compound	space group	case	theory	ionisation energy [eV]
Ta2O5	Pmmn, no. 59	(010)-oriented surface, 13.1 Å film	PBE	5.60